Simulation summary

When C in dilute solid solution in MoTiN2 (Pmmn, orthorhombic) is calculated with DFT-r2SCAN, the ΔH_sol(C on N site) is 0.42 eV, the solution energy of C on the N site at saturation is 0.86 eV and the change in supercell volume on replacing one nitrogen atom with carbon is 0.7 Å3.